First-principles data

Mg2Bi2S4BrCl in Cm was studied in PBEsol, where its hole mass (harmonic mean over directions) equals 1.062 m_e, its shear modulus (Hill average) equals 25.37 GPa, its Young's modulus (Hill average) equals 63.48 GPa, its Poisson's ratio (Hill average) equals 0.251 and its longitudinal speed of sound in a polycrystal equals 3.836 km/s.
ZrAuAl in P63mc (with the lattice vectors of ZrAuGa) was studied in r2SCAN, where its density of states within about 0.2 eV of the Fermi level equals 0.266 states/eV per atom, its Drude plasma energy (mean over directions) equals 1.985 eV, its Drude plasma energy (in the basal plane) equals 2.171 eV, its Drude plasma energy (along c) equals 1.549 eV, its resistivity times mean free path, ρλ (mean over directions) equals 42.99 10⁻¹⁶ Ω m² and its resistivity times mean free path, ρλ (in the basal plane) equals 40.75 10⁻¹⁶ Ω m².